When the (001) surface of zinc monoarsenide [Pbca] (against: GaAs) is calculated with band alignment (HSE06, as a correction to r²SCAN+rVV10) (remark: about 0.4 eV more on a face of like energy), the barrier for electrons from GaAs by HSE06 is -0.06 eV.